DFT (PBEsol) run on wurtzite Al0.67Sc0.33N with substitutional Zn on 12.5% of cations, charge-compensated by N vacancies on 4.17% of the N sublattice, stress-free, one quasi-random Al26Sc16Zn6N46 cell (remark: the same calculation in HSE06 missed its lab check) finished: calculated energy gap (counting any defect levels) = 1.10 eV
HSE06 on r²SCAN+rVV10 geometries run on layered hexagonal phase of AlN containing zinc at 25% and silicon at 25% of the cation sites, constrained to stay flat, stress-free, one quasi-random Al24Zn12Si12N48 cell (remark: this method missed its lab check) finished: calculated energy gap (counting any defect levels) = 2.93 eV
HSE06 on r²SCAN+rVV10 geometries run on polar orthorhombic (Pca21) HfO2, stress-free, lowest unconstrained path found for polarization reversal in 32 formula units finished: calculated energy gap (at the transition state) = 6.16 eV
HSE06 on r²SCAN+rVV10 geometries run on GaN in the NaCl (B1) structure containing 16.7% magnesium and 16.7% zirconium on the metal sites, stress-free, one quasi-random Ga32Mg8Zr8N48 cell (remark: this method missed its lab check) finished: calculated energy gap (counting any defect levels) = 3.11 eV
HSE06 on r²SCAN+rVV10 geometries run on layered hexagonal (held flat) Al0.83Sc0.17N with Lu on 2.08% of the cation sites, stress-free, one quasi-random Al39Sc8LuN48 cell (remark: this method missed its lab check) finished: calculated energy gap (counting any defect levels) = 3.44 eV
HSE06 on r²SCAN+rVV10 geometries run on (111) SrTiO3/LaAlO3 perovskite SL, 2 and 2 cation planes in turn, stress-free, space group R3 (remark: not checked against measurements; functionals give different space groups) finished: calculated energy gap = 4.28 eV
DFT (r2SCAN) run on charge-compensated Er-doped tetragonal Hf0.5Zr0.5O2 (P42/nmc) with Er on 6.25% of cation sites and vacancies on 1.56% of O sites, clamped to the polar phase's (111) plane at -2% biaxial strain, in its own lowest orientation, one quasi-random Hf15Zr15Er2O63 cell (remark: not checked against measurements; the tetragonal cell is distorted, and is tetragonal only on average; 4f levels left out) finished: calculated energy gap (counting any defect levels) = 4.68 eV
HSE06 on r²SCAN+rVV10 geometries run on wz-GaN with a cation-site Gd concentration of 16.7%, (0001) film at +2% biaxial strain, one quasi-random Ga40Gd8N48 cell, uniform polarization reversal through the layered hexagonal structure (remark: 4f levels left out) finished: calculated energy gap (at the transition state) = 2.50 eV
HSE06 on r²SCAN+rVV10 geometries run on wurtzite GaN with Zn on 4.17% of the cation sites and Si on 4.17% of the cation sites, stress-free, one quasi-random Ga44Zn2Si2N48 cell (remark: this method missed its lab check) finished: calculated energy gap (counting any defect levels) = 3.15 eV
DFT-LDA run on 5-layer stack of GaS in AbbA CaaC AbbA CaaC AbbA stacking, sites lettered from the bottom, anions in capitals (remark: not checked against measurements) finished: calculated energy gap = 1.56 eV
HSE06 on r²SCAN+rVV10 geometries run on polar o-HfO2 co-doped on the cation sublattice with In (12.5%) and Nb (12.5%), stress-free, one quasi-random Hf24In4Nb4O64 cell, uniform polarization reversal with oxygen crossing the cation planes, through Pbcm finished: calculated energy gap (at the transition state) = 4.61 eV
hybrid DFT (HSE06) run on monoclinic (P21/c) ZrO2 with Nb on 12.5% of the cation sites and N on 6.25% of the anion sites, stress-free, one quasi-random Zr28Nb4O60N4 cell (remark: not checked against measurements) finished: calculated energy gap (counting any defect levels) = 4.11 eV
HSE06 on r²SCAN+rVV10 geometries run on polar o-Hf0.5Zr0.5O2 with 3.12% of the cations replaced by Ca and 1.56% of the O sites left vacant as compensation, (111) film at +1% biaxial strain, one quasi-random Zr16Hf15CaO63 cell, lowest unconstrained path found for polarization reversal in 32 formula units finished: calculated energy gap (at the transition state) = 5.63 eV
HSE06 on r²SCAN+rVV10 geometries run on Ti-substituted Pca2₁ Hf0.5Zr0.5O2, 3.12% of cation sites, stress-free, one quasi-random Zr16Hf15TiO64 cell, uniform polarization reversal with oxygen crossing the cation planes, through Pbcm finished: calculated energy gap (at the transition state) = 4.79 eV
HSE06 on r²SCAN+rVV10 geometries run on wurtzite AlN with germanium substituted on 18.8% of cation sites and a compensating cation-vacancy concentration of 6.25% of cation sites, stress-free, one quasi-random Al36Ge9N48 cell, uniform polarization reversal through the layered hexagonal structure finished: calculated energy gap (at the transition state) = 3.56 eV
HSE06 on r²SCAN+rVV10 geometries run on tetragonal (P42/nmc) ZrO2 with La on 12.5% of the cation sites and compensating vacancies on 3.12% of the O sites, with the dopants filling adjacent cation planes in turn, normal to the polar phase's a axis, stress-free, Zr28La4O62 cell (remark: not checked against measurements; the tetragonal cell is distorted, and is tetragonal only on average) finished: calculated energy gap (counting any defect levels) = 5.52 eV